DFT results

Task: estimate the r²SCAN+rVV10 result for α-PbO2-type TiO2 with 4 Sb for Ti and 1 Ti vacancy in 16 formula units (lowest-energy configuration found, zero stress, space group C2) (remark: not checked against measurements; the α-PbO2-type cell's phonons weren't tested).
Answer: shortest lattice constant 4.580 Å, middle lattice constant 4.953 Å, longest lattice constant 5.564 Å, volume per formula unit 31.55 Å³ and largest displacement from an ideal site 0.19 Å